Calculated properties

crystal & space group & system & theory & remark & effective mass of electrons [m0] & experiment \\
\hline
HfSnSi$_2$O$_8$ & #3 & +2% (010) biaxial strain, out-of-plane dimension fixed & DFT (PBE) & - & 0.44 & - \\
AlB$_2$N$_3$ & #44 & +2.25% shear deformation between [010] and [001] & PBE+D3(BJ) & - & 0.41 & - \\
RbScHf$_2$O$_6$ & #38 & - & DFT (PBE) & doubtful & 1.91 & - \\
alpha-cristobalite silicon dioxide & - & pressure: 3 GPa & r2SCAN+rVV10 & - & 0.48 & SiO2 (amorphous): electron mass = 0.5 m_e (film, tunnelling effective mass, thermally grown thin oxide, Fowler-Nordheim tunnelling) \\
dicalcium germanate & #14 & - & DFT (PBEsol) & - & 0.44 & - \\
titanium orthosilicate & #216 & - & LAK & - & 3.92 & - \\
HfZr$_2$SiO$_8$ & #6 & - & DFT (r2SCAN) & - & 0.76 & - \\
HfPtS2Se2 & P3m1 & +2% uniaxial strain along [1-100], other dimensions held & r2SCAN+D3(BJ) & doubtful: the result may have an error that comes from the set-up or the analysis & 0.56 & - \\
ordered W$_{0.5}$Mo$_{0.5}$S$_{1.5}$Se$_{0.5}$ & #156 & ε$_{biax}$ = +1% in the (0001) plane & PBE+D3(BJ) & doubtful & 0.64 & - \\
SrCaNCl & #160 & - & DFT (r2SCAN) & - & 0.58 & - \\
Zn$_3$MoN$_4$ & #26 & - & DFT (r2SCAN) & doubtful & 0.89 & - \\
8H-ZnS & P63mc & +1.6% biaxial strain in the (0001) plane & DFT (r2SCAN) & - & 0.19 & unstrained ZnS (phase not stated): electron mass = 0.28 m_e (at Γ) \\
ScInO3 & R3c & - & DFT (PBE) & - & 0.39 & - \\
Cu2InGaO4 & C2/m & - & DFT (PBEsol) & - & 0.46 & - \\
Al2GeSiO7 & Cm & - & WC & - & 0.46 & - \\
Sr2ScTaO6 & C2/m & - & DFT (PBEsol) & - & 0.67 & - \\
Ca2ZrTiO6 & P4/mmm & - & DFT (r2SCAN) & doubtful & 0.73 & - \\
Bi2Ga2Al2Se9 & Pbam & - & PBE+D3(BJ) & - & 0.14 & - \\
sulvanite-type copper tantalum telluride & - & - & rSCAN & - & 0.98 & - \\
ordered Cd$_{0.5}$Zn$_{0.5}$O & #156 & - & DFT (r2SCAN) & - & 0.10 & - \\
InBAl$_2$N$_4$ & #156 & - & DFT (PBE) & - & 0.29 & - \\
InGa$_2$Al$_3$P$_6$ & #6 & +1.5% (010) biaxial strain, out-of-plane dimension fixed & DFT (PBE) & doubtful & 0.42 & - \\
TiSiC$_2$ & #160 & - & BLYP & - & 0.73 & - \\
CaCrCl5 & C2/c & - & DFT (PBE) & - & 1.16 & - \\
CuBF4 & Cmcm & - & LAK & - & 0.77 & - \\
21R-carborundum & #160 & +0.75% [0001] uniaxial strain & DFT (PBE) & - & 0.52 & unstrained SiC (phase not stated): electron mass = 0.6 m_e \\
CsRbTeI$_6$ & #216 & +4.5% uniaxial deformation along [001], cell otherwise fixed & DFT (PBE) & - & 0.35 & - \\
ordered GeS$_{1.5}$Se$_{0.5}$ & - & atomically thin sheet & DFT (PBE) & doubtful: the gap is so narrow that the bands may be inverted & 0.29 & - \\
brookite (titania) & - & - & DFT (PBEsol) & - & 1.48 & TiO2 (anatase, I41/amd): electron mass = 1 m_e (approximate) \\
ordered Ge$_{0.25}$Si$_{0.75}$O$_2$ & #10 & +2% (001) biaxial strain, out-of-plane dimension fixed & DFT (PBEsol) & - & 0.38 & - \\
ZrMoO$_5$ & #107 & pressure: 12 GPa & DFT-LDA & doubtful & 0.38 & - \\
ordered Cd$_{0.2}$Zn$_{0.8}$Se & #119 & ε$_{biax}$ = -1.2% in the (001) plane & DFT-LDA & - & 0.08 & - \\